We ran r2SCAN+D3(BJ) on BaSrMgB2S6 (Cm) (remark: doubtful: it includes the strain energy of another functional's geometry) and found that its formation energy referenced to the C2/m phases of Ba2MgB2S6 and Sr2MgB2S6 is 2.840 meV per atom.